Simulation summary

r²SCAN+rVV10 gives Ti on W's site in free-standing monolayer WS2 (2H) under 2% biaxial tension (remark: not checked against measurements) a neutral-state formation energy with hcp titanium and body-centred cubic tungsten as the reference phases of -0.91 eV. binary-encounter-Bethe (BEB) theory on G0W0 levels//ωB97X-D3(BJ) gives gaseous P(tBu) (name: (tert-butyl)phosphorus) (remark: not checked against measurements) an electron-impact ionization rate constant (Maxwellian EEDF, T_e = 2 eV) of 5.3e-16 m³/s, an electron-impact ionization rate constant (Maxwellian EEDF, T_e = 3 eV) of 3.9e-15 m³/s, an electron-impact ionization rate constant (Maxwellian EEDF, T_e = 5 eV) of 2.3e-14 m³/s and an electron-impact ionization rate constant (Maxwellian EEDF, T_e = 10 eV) of 1.2e-13 m³/s. PBEsol on r²SCAN+rVV10 geometries gives a slab model of the orthorhombic Pca21 HfO2 (101) surface (free-standing, 6 cation layers) (polar along c, each face carrying 3 H2O per 36 Å² cell, with 1 H⁺ fewer on the positive face and 1 more on the negative face) (remark: not checked against measurements; the bare film is only metastable) a ΔE_ads per cell for H2O on the clean film (negative for exothermic adsorption) of -9.757 eV. HSE06 ΔSCF on r²SCAN geometries gives a complex of a C-on-Si antisite defect and F incorporated on the C sublattice in 4H-carborundum [P63mc] (4H polytype, charge -1, on the C site with 4 Si at 1.88 to 1.90 Å and the Si site with 4 C at 1.89 to 1.90 Å, atom: C with 3 C at 1.61 to 1.62 Å, part of the defect) (remark: such values missed their lab check) a C 1s core-level binding energy shift relative to the average over C sites in the perfect crystal of 0.71 eV. DFT (r2SCAN) predicts that Ni at the Σ9 (221)[1-10] symmetric tilt grain boundary in bcc Mo (one solute atom per 0.89 nm²) (remark: this method missed its lab check) has a lowest segregation energy, referenced to a substitutional site in bulk Mo (negative values favour segregation) of -2.02 eV. DFT (r2SCAN) gives interstitial O in amorphous In-Ga-O with an In/Ga atomic ratio of 1/5 (charge state -1, bond lengths O–Ga 2.00 and 2.01 Å, O–In 2.11 Å) (remark: a learned potential made the glass) an AIM charge q(O) of that atom of -1.02 e. r²SCAN on HSE06 geometries gives Ge on Si's site next to interstitial Na in α-quartz SiO2 [P3221] (charge 0, spin 1/2, about C1 symmetry, nucleus: Si with 4 O at 1.60 to 1.63 Å, 3.06 Å from the atom with the most spin) (remark: this charge is never the stable one) a net spin within the atom's Voronoi cell of 0.001 electrons. DFT (r2SCAN) predicts that Ti on Al's site next to interstitial H in wurtzite AlN [P63mc] (net spin 1 μB at charge +1 and 0 μB at charge 0, in a metastable form at charge 0) (remark: one charge is never the lowest (negative U); a lower electronic state was found; such barriers missed their lab check, and real ones can be far lower) has a classical electron-capture energy barrier from the crossing of the configuration-coordinate curves, initial charge +1 of 0.02 eV and a Marcus activation energy for electron capture by the defect in charge state +1 of 0.02 eV.